[HSE06 hybrid DFT] HgS2Sn (#164), Ge replacing Sn, substitution level 1/9 (remark: doubtful: it includes the strain energy of another functional's geometry): substitution energy = 0.78 eV
[r2SCAN+SOC] B3Ru2 (#194): density of states within about 0.4 eV of the Fermi level = 0.194 states/eV per atom